First-principles data

LAK on r2SCAN geometries predicts that an In atom (bonded to 5 O; 2.60 Å from the defect) at an O vacancy holding two H (charge +2; as one H on metal and a hydroxyl; the missing O was bonded to 4 In; nearest metals In at 2.1 Å, In at 2.3 Å, In at 2.3 Å, In at 2.7 Å and Zn at 3.7 Å) in indium zinc oxide (amorphous, 2 In per 1 Zn) (remark: such values missed their lab check, which had only other elements; a learned potential made the glass) has a quadrupole coupling C_Q of ¹¹⁵In of 51 MHz.
r2SCAN predicts that an In atom (bonded to 5 O at 2.08 to 2.32 Å) in amorphous InGaZnO_x (In/Ga/Zn molar ratio 3/2/1) (defect-free, quenched sample 4) (remark: such values missed their lab check, which had only other elements; a learned potential made the glass) has a quadrupole coupling C_Q of ¹¹⁵In of -285 MHz and a field-gradient asymmetry η of 0.78.